First-principles data

RhCu5 (C2/m) by DFT-PBEsol → cell volume per atom 11.9 A^3/atom
β-BiNbO4, ε_biax = +1% in the (010) plane, all other strains zero by DFT-PBEsol → electron effective mass m* 1.03 mₑ